DFT results

We ran PW91 on Pd6Si2Ge (P-62m) (remark: doubtful: it includes the strain energy of another functional's geometry) and found that its relative energy E_rel (reference: P-6 ordering) is 33.47 meV per atom.